Computed values

Within r2SCAN, trigonal Rh$_2$MgYGe$_2$ [P$\bar{3}$m1] is found to have a formation energy of -0.84 eV/atom.

Within r2SCAN+D3(BJ), tetragonal BiScSr$_2$O$_6$ [I4/m] is found to have a formation energy of -2.73 eV/atom.